At the PBE level, a (100)-oriented surface of tetragonal IrLaSi3 (I4mm) (4.3 Å slab) shows a mean nearest-neighbour distance of 2.546 Å, a slab thickness d between the centres of the outermost atoms of 2.391 Å and a closest atom–atom distance of 2.395 Å.
According to PBEsol, a (101)-oriented surface of tetragonal CuO (P42/mmc) (5.0 Å slab) has a mean nearest-neighbour distance of 1.837 Å, a slab thickness d between the centres of the outermost atoms of 3.484 Å and a closest atom–atom distance of 1.812 Å.
At the PBE+D3(BJ) level, a sheet of In2SeS (P3m1) (2 layers) shows a mean nearest-neighbour distance of 2.599 Å, a geometric thickness (center to center of the outermost atoms) of 13.39 Å and an average interlayer distance d of 8.018 Å.
According to PBE, the (001) surface of KSbS2 (C2/c) (5.9 Å film) has a mean nearest-neighbour distance of 2.623 Å, a slab thickness d between the centres of the outermost atoms of 3.228 Å and a closest atom–atom distance of 2.359 Å.
At the PBE level, a (110)-oriented surface of tetragonal NiFe2Ru (P4/mmm) (6.3 Å slab) shows a mean nearest-neighbour distance of 2.479 Å, a slab thickness d between the centres of the outermost atoms of 4.319 Å and a closest atom–atom distance of 2.407 Å.
According to PBE, a (001)-oriented surface of orthorhombic TiZr2C3 (Immm) (14.6 Å slab) has a mean nearest-neighbour distance of 2.226 Å, a slab thickness d between the centres of the outermost atoms of 12.75 Å and a closest atom–atom distance of 2.154 Å.
At the PBEsol level, a (11-20)-oriented surface of rhombohedral AlInAsSb (R3m) (7.8 Å slab) shows a mean nearest-neighbour distance of 2.646 Å, a slab thickness d between the centres of the outermost atoms of 6.162 Å and a closest atom–atom distance of 2.458 Å.
At the PBEsol level, a (010)-oriented surface of orthorhombic Al3NiPtTi (Amm2) (3.9 Å slab) shows a mean nearest-neighbour distance of 2.500 Å, a slab thickness d between the centres of the outermost atoms of 2.423 Å and a closest atom–atom distance of 2.420 Å.
According to PBE, the (110) surface of zinc-blende InSb (F-43m) (14.1 Å film) has a mean nearest-neighbour distance of 2.861 Å, a slab thickness d between the centres of the outermost atoms of 12.33 Å and a closest atom–atom distance of 2.846 Å.
According to PBE+D3(BJ), a free-standing 2D crystal of orthorhombic AlAuSe2 (Pmn21) (4-layer) has a mean nearest-neighbour distance of 2.449 Å, a geometric thickness (center to center of the outermost atoms) of 19.66 Å and an average interlayer distance d of 5.427 Å.
According to PBE, the (11-20) surface of CuPt-ordered InGaSb2 (R3m) (9.1 Å film) has a mean nearest-neighbour distance of 2.731 Å, a slab thickness d between the centres of the outermost atoms of 7.750 Å and a closest atom–atom distance of 2.676 Å.
At the PBEsol level, a (010)-oriented surface of orthorhombic CdMg4O5 (Immm) (4.4 Å slab) shows a mean nearest-neighbour distance of 2.126 Å, a slab thickness d between the centres of the outermost atoms of 2.700 Å and a closest atom–atom distance of 2.087 Å.
According to PBEsol, a (010)-oriented surface of brookite (TiO2) (4.6 Å slab) has a mean nearest-neighbour distance of 1.824 Å, a slab thickness d between the centres of the outermost atoms of 3.927 Å and a closest atom–atom distance of 1.809 Å.
At the PBEsol level, the (101) surface of CoNiSi4 (P4/mmm) (6.2 Å film) shows a mean nearest-neighbour distance of 2.274 Å, a slab thickness d between the centres of the outermost atoms of 4.445 Å and a closest atom–atom distance of 2.251 Å.
According to PBE, a (110)-oriented surface of CsCl-type RuSi (10.4 Å slab) has a mean nearest-neighbour distance of 2.493 Å, a slab thickness d between the centres of the outermost atoms of 8.365 Å and a closest atom–atom distance of 2.446 Å.
At the PBE+D3(BJ) level, a sheet of Bi2In2As3Br3 (Cm) (3 layers) shows a mean nearest-neighbour distance of 2.744 Å, a geometric thickness (center to center of the outermost atoms) of 26.95 Å and an average interlayer distance d of 9.872 Å.